Simulation summary

crystal; symmetry; case; functional; remark; result
In at the Cu(111)/B1-TaN(111) CSL interface (Ta termination); -; one solute atom per 0.72 nm², matched at 13:9 surface cells, rotated by 13.9°, TaN strained by -2.3% and -2.3%; r²SCAN; "this method missed its lab check; an idealized interface, with no sites tried inside the TaN; the partner has distorted; the conductor would break within itself first"; "change in ideal work of separation per segregant atom, Rice-Wang thermodynamic model, segregant on the Cu fracture surface (negative if embrittling) -0.97 eV; segregation-induced change in ideal work of fracture per unit area, solute ending up on the Cu fracture surface -0.22 J m⁻²"
the reaction Rh(acac)3* → Rh(acac)2* + acac* on Rh(111) precovered with 5.1 H per nm²; -; 1.57 nm² cell, acac: acetylacetonate; rev-vdW-DF2; "this method missed its lab check on clean surfaces' barriers; DFT didn't follow the whole path"; activation energy from the adsorbed reactant 0.99 eV
Ru; P6₃/mmc, no. 194; randomly distributed N interstitials, 3.1 per 100 lattice sites; GGA-PBEsol; -; "d_min(N–N) 2.60 Å; minimum interatomic distance r_min for N-Ru pairs 1.96 Å; d_min(Ru–Ru) 2.49 Å"
amorphous multicomponent oxide with In, Ga and Zn cations in a mole ratio of 10:1:1; -; "O atom (bonded to 3 In and 1 Zn; 3.60 Å from the defect) at interstitial H (charge +1; as a hydroxyl; nearest metals In at 2.5 Å, In at 2.6 Å, In at 2.7 Å, In at 2.9 Å and In at 3.1 Å)"; LAK on r²SCAN geometries; "such values missed their lab check; a learned potential made the glass; includes a lasting rearrangement of the glass"; C_Q (e²qQ/h) of ¹⁷O 2.02 MHz
amorphous multicomponent oxide with In, Ga and Zn cations in a mole ratio of 3:2:1; -; "In atom (with a share of the trapped electrons; neighbours O at 2.16, 2.28, 2.31 and 2.38 Å; nearest metal In at 2.89 Å; 5.52 Å from the defect) at interstitial H (charge -1; as a hydroxyl; nearest metals Ga at 2.3 Å, Zn at 2.5 Å, Ga at 2.6 Å, In at 2.8 Å and In at 2.8 Å)"; HSE06 on r²SCAN geometries; "such values missed their lab check, which had only other elements; a learned potential made the glass; metals trap two of the electrons, and in HSE06 such forms are almost never as stable as charge +1; includes a lasting rearrangement of the glass"; "quadrupole coupling constant C_Q of ¹¹⁵In -321 MHz; EFG asymmetry parameter η 0.59"
gas-phase reaction Al(CH3)3 → Al(CH2)(CH3) + CH4; -; -; PBE0-D3(BJ); not checked against measurements; "298 K enthalpy of reaction 262.9 kJ mol⁻¹; entropy change on reaction at a temperature of 298 K and a pressure of 1 bar 130 J/(mol K)"
fluorinated monoclinic HfO2(-111), with 18.3 F per nm²; -; "surface F atom (bonded to Hf; level with the surface's top heavy atom; one of 3 alike)"; r²SCAN on r²SCAN+rVV10 geometries; the surface is metastable, as it has a lower form; "Bader effective charge of fluorine in the ground state -0.65 e; net Bader charge of the core-ionized fluorine atom, core-hole charge included 0.06 e"
stepped 4H-SiC(000-1) surface with bilayer steps, H-terminated except at the reaction site; -; "reaction H2(g) + Cl* → H* + HCl(g) (exchange with a surface group; the two bonds swap partners) at a surface Si atom at a step's edge, a neighbouring Si bears H, 2.62 nm² cell"; r²SCAN+rVV10; not checked against measurements; "surface reaction barrier from the adsorbed reactant, E_act 2.53 eV; apparent barrier referenced to separated reactants 2.49 eV; reverse reaction barrier relative to the adsorbed product state 1.75 eV"
wurtzite GaN; -; Mn-on-Ga substitution, net spin 2 μB at charge +2 and 3 μB at charge +1; DD-r²SCAN; such values missed their lab check; "vertical emission energy for radiative capture of an electron by the defect in charge state +2 2.34 eV; vertical hole photoionization energy of the defect in charge state +2 1.35 eV"
antipolar orthorhombic (Pbca) Hf0.5Zr0.5O2 with Mg on 3.12% of the cation sites and compensating vacancies on 1.56% of the O sites; -; clamped to the polar phase's (001) plane at +2% biaxial strain, in its own lowest orientation, one quasi-random Zr16Hf15MgO63 cell; HSE06 on r²SCAN+rVV10 geometries; not checked against measurements; total energy relative to the ferroelectric orthorhombic (Pca2_1) film -12.5 meV per formula unit
Ge-substituted h-BN monolayer with an adjacent V_N, Ge on the B sublattice, free-standing; -; -; HSE; not checked against measurements; formation energy when neutral (from diamond-structure Ge, α-B and N2 gas) 8.42 eV
β-Si₃N₄(0001) with NH₂ and NH coverages of 6.0 and 6.0 nm⁻²; -; "etch step (*N)2HfF2 + H2O(g) → (*N)HfF2(OH) + *NH (H2O breaking the Hf-N back bond; once the site has reacted with 1 HF; Hf in place of the reacting Si atom; the site also has a dative bond to *NH; the site also has a dative bond to *NH2), 1.50 nm² cell"; HSE06-D3(BJ)//r²SCAN+rVV10; "r2SCAN+rVV10 missed its lab check on barriers; a higher saddle may lie on the way"; "E(TS) − E(adsorbed reactants) 1.32 eV; ΔE‡ measured from the separated reactants 0.72 eV; reverse barrier 1.61 eV"